First-principles data

crystal; space group; system; theory; spread of the onset of absorption between polarisations [eV]; absorption coefficient at 589 nm [per μm]; limiting solar efficiency of a film 500 nm thick [%]; electronic permittivity by independent particles; Abbe number
distrontium cerate; Pbam; gap: HSE06, wavelength: 589, thickness: 500; r2SCAN+U with independent particles and HSE06's gap; 0.14; 0.00; 0.0; 3.73; 29.5